crystal, space group, system, method, remark, result
the W adatom on Si/W-terminated C11b WSi2(110), -, ideal cut, RPBE, not checked against measurements; its lowest form is W on Si's site plus Si adatom; this ideal face wouldn't be stable in equilibrium; may not be converged with the cell's size, "effective formation energy (stoichiometric bulk reference, 300 °C) 1.56 eV"
MoSi2, I4/mmm, Mo on Si's site paired with one Si vacancy, RPBE, the same calculation in r2SCAN missed its lab check on diffusion in compounds; uses lower magnetic states in which it wasn't relaxed; may not be converged with the cell's size, "defect formation energy (effective), E_f^eff, for the on-stoichiometry crystal at 300 °C 5.14 eV"